Calculated properties

Task: estimate the the mean of r2SCAN and BEEF-vdW result for the oxygen adlayer formed by 3 langmuirs of O2 at 350 K on Ru(0001) strained by +2%.
Answer: Ead of the most recently adsorbed O atoms -2.31 eV and average oxygen chemisorption energy -2.90 eV

Q: What does PET-MAD (a learned potential) give for the platinum (111) surface with adsorbed O from an O2 exposure of 1000 × 10⁻⁶ Torr·s at 250 K?
A: The Ead of the most recently adsorbed O atoms is -0.794 eV and the average oxygen chemisorption energy is -1.47 eV.

Task: estimate the the mean of r2SCAN and BEEF-vdW result for the rhodium (111) surface with adsorbed O from an O2 exposure of 30 × 10⁻⁶ Torr·s at 300 K.
Answer: Ead of the most recently adsorbed O atoms -1.39 eV and average oxygen chemisorption energy -1.84 eV

Task: estimate the the mean of r2SCAN and BEEF-vdW result for the cobalt (0001) surface with adsorbed O from an O2 exposure of 3 × 10⁻⁶ Torr·s at 300 K (remark: a bulk oxide is more stable).
Answer: Ead of the most recently adsorbed O atoms -2.20 eV and average oxygen chemisorption energy -2.50 eV

Task: estimate the PET-MAD (a learned potential) result for chemisorbed O on 1 ML Pt/Ru(0001) after dosing 3 L of O2 at 350 K.
Answer: Ead of the most recently adsorbed O atoms -0.785 eV and average oxygen chemisorption energy -1.24 eV

Q: What does PET-MAD (a learned potential) give for the molybdenum (110) surface with adsorbed O from an O2 exposure of 1000 × 10⁻⁶ Torr·s at 250 K?
A: The Ead of the most recently adsorbed O atoms is -4.18 eV and the average oxygen chemisorption energy is -4.70 eV.

Q: What does the mean of r2SCAN and BEEF-vdW give for the iridium (111) surface with adsorbed O from an O2 exposure of 10 × 10⁻⁶ Torr·s at 450 K?
A: The Ead of the most recently adsorbed O atoms is -1.26 eV and the average oxygen chemisorption energy is -1.45 eV.

Q: What does the mean of r2SCAN and BEEF-vdW give for chemisorbed O on 1 ML Pd/Au(111) after dosing 1000 L of O2 at 200 K?
A: The Ead of the most recently adsorbed O atoms is -1.25 eV and the average oxygen chemisorption energy is -1.32 eV.

Q: What does r2SCAN (VASP) give for the tungsten (110) surface with adsorbed O from an O2 exposure of 1000 × 10⁻⁶ Torr·s at 350 K?
A: The Ead of the most recently adsorbed O atoms is -3.52 eV and the average oxygen chemisorption energy is -4.00 eV.

Task: estimate the BEEF-vdW (VASP) result for the zirconium (0001) surface with adsorbed O from an O2 exposure of 1 × 10⁻⁶ Torr·s at 400 K.
Answer: Ead of the most recently adsorbed O atoms -5.77 eV and average oxygen chemisorption energy -5.75 eV

Task: estimate the the mean of r2SCAN and BEEF-vdW result for oxygen on a monolayer of Mo on W(110), after 1000 L of O2 at 250 K.
Answer: Ead of the most recently adsorbed O atoms -3.26 eV and average oxygen chemisorption energy -3.82 eV

Q: What does BEEF-vdW (VASP) give for the rhenium (0001) surface with adsorbed O from an O2 exposure of 100 × 10⁻⁶ Torr·s at 350 K?
A: The Ead of the most recently adsorbed O atoms is -2.98 eV and the average oxygen chemisorption energy is -3.17 eV.